Formula & Symmetry & System & Method & Remark & Result \\
\hline
interstitial O in amorphous Ga-Zn oxide (Ga:Zn = 1:1) & - & at a site where it rests at charge 0 as a peroxide ion, with O bonded to Ga at 1.92 Å, Ga at 1.93 Å, and O bonded to Zn at 2.04 Å, Zn at 2.13 Å & DFT (r2SCAN) & a learned potential made the glass; not checked against measurements, and a related check on crystals missed; a single hole may be bound too weakly; one site in one model; may include the glass's own relaxation; includes a lasting rearrangement of the glass; a lower form of another sort isn't counted; the holes would rather be in the valence band & transition level below conduction band (-1/-2) 1.66 eV; transition level above valence band (-1/-2) -0.06 eV \\
diamond cubic Si & Fd-3m & Ga on Si's site next to Sn on Si's site, in its lowest form at each charge & hybrid DFT (HSE06) & a charge isn't stable at this strain & change in formation energy at a hydrostatic volume change of -1.5% (charge +1, Fermi level at the valence band top) 142 meV; change in formation energy at a hydrostatic volume change of +1.5% (charge +1, Fermi level at the valence band top) -140 meV; change in formation energy at -2% biaxial strain in the (001) plane in the most favourable orientation (charge +1, Fermi level at the valence band top) 205 meV; change in formation energy at +2% biaxial strain in the (001) plane in the most favourable orientation (charge +1, Fermi level at the valence band top) -162 meV; change in formation energy at -1% strain under uniaxial stress along [110] in the most favourable orientation (charge +1, Fermi level at the valence band top) 44 meV; change in formation energy at +1% strain under uniaxial stress along [110] in the most favourable orientation (charge +1, Fermi level at the valence band top) -66 meV \\
HfZrO4 & Pc, No. 7 & yttrium-tungsten pair (YHf–WHf), polar orthorhombic phase, Hf and Zr in alternate (001) planes, charge 0, spin 1/2, about C1 symmetry, nucleus: O with 1 W at 2.00 Å, 2 Zr at 2.15 to 2.27 Å and 1 Hf at 2.36 Å, 2.0 Å from the atom with the most spin & hybrid DFT (HSE06) & - & isotropic ¹⁷O hyperfine coupling a 1.85 MHz; axial ¹⁷O hyperfine coupling b (A∥ = a + 2b) -4.26 MHz; quadrupole coupling eQVzz/h of ¹⁷O -2.72 MHz; field-gradient asymmetry η 0.84; net spin on the atom (in its Voronoi cell) 0.027 electrons; net p spin on the atom (in its PAW sphere) 0.003 electrons \\
m-HfO2 & - & titanium-silicon pair (TiHf–SiHf), charge +1, spin 1/2, about C1 symmetry, nucleus: Ti with 6 O at 1.81 to 2.28 Å, part of the defect, 3.16 Å from the atom with the most spin & hybrid DFT (HSE06) & transition-metal guests' couplings missed their lab check; a lower, rearranged state exists & principal ⁴⁷Ti hyperfine value (smallest in size) -0.01 MHz; principal ⁴⁷Ti hyperfine value (middle in size) 0.26 MHz; principal ⁴⁷Ti hyperfine value (largest in size) 0.27 MHz; core-polarization part of the isotropic ⁴⁷Ti hyperfine coupling -0.03 MHz \\
bare Ni(110) & - & recoil ejection of Ni from the surface, kick along the outward normal to the Ni atom, which has 7 Ni-Ni bonds to the surface and is outermost, 0.68 nm² cell at 0 K, one trajectory after a recoil of 5.728 eV & r2SCAN molecular dynamics & - & kinetic energy of the Ni along the normal (at 143.95 fs) 0.50 eV \\
Al2Sc & Fd-3m, No. 227 & freestanding [110]-oriented nanowire, 0.46 nm in diameter,, 5 atoms per repeat, as Al3Sc2 & PBEsol on rescaled r2SCAN geometries & not checked against measurements & excess energy over the bulk crystal (0 K, surplus atoms referred to Sc metal) 1.688 eV/atom; excess energy per nominal surface area (0 K, surplus atoms referred to Sc metal) 1.75 J/m² \\
InAl3P4 & P-43m & Ni on In's site, an ordered alloy & hybrid DFT (HSE06) & this method missed its lab check on levels & emission width at 300 K (electron capture at charge 0) 0.28 eV \\
a shorted capacitor of polar (Pca21) Hf0.5Zr0.5O2 (001) between RuAl(110) electrodes & - & 8 cation planes thick, ordered alloy, CsCl-type RuAl strained to fit the film, abrupt single-domain model, polarization counted from cubic fluorite, with 1/2 O removed for each outermost cation at its top interface, polarized away from the top interface & r2SCAN+rVV10 & the same calculation in HSE06 missed its lab check & electron barrier (interface that the polarization points away from) 1.42 eV; electron barrier (interface that the polarization points toward) 1.78 eV; hole barrier (interface that the polarization points away from) 3.20 eV; hole barrier (interface that the polarization points toward) 2.84 eV \\
V2N & P-31m, No. 162 & substitutional magnesium impurity at the vanadium site (Mg_V) & RPBE on r2SCAN geometries & not checked against measurements & solution energy (against bulk Mg and bulk V) 1.60 eV \\
diamond(111), with one H on each top C atom & - & O atom (in ClMoO2; bonded to Mo; one of 2 alike) of the adsorbed product of the step C-H* + MoO2Cl2 → C-MoO2Cl* + HCl, coverage 1.14 per nm² & PBEsol ΔSCF on r2SCAN+rVV10 geometries & not checked against measurements; the product may have lower forms; less sure, as electrons probably drifted into a level that the hole pulls down & core-level O 1s binding-energy shift (relative to O bonded to Mo in gaseous MoO2Cl2) -3.27 eV \\
amorphous-phase GeSe2 & - & one CO molecule, at one cell's lowest site, centred 3.2 Å from the nearest atom of the undisturbed glass, closest contact C to Se 3.22 Å & PBE0-D3(BJ) on r2SCAN+rVV10 geometries & not checked against measurements; a learned potential made the glass & solution energy (from the free gas, negative if bound) -0.23 eV \\
the gas-phase dissociative ionization e⁻ + Te(NEt2)(OH) → Te(NEt2)⁺ + OH + 2 e⁻ & - & - & ωB97M-V//ωB97X-D3(BJ) & not checked against measurements; a ground state's spin is unsure; spin-contaminated & thermochemical threshold energy at 0 K 10.04 eV \\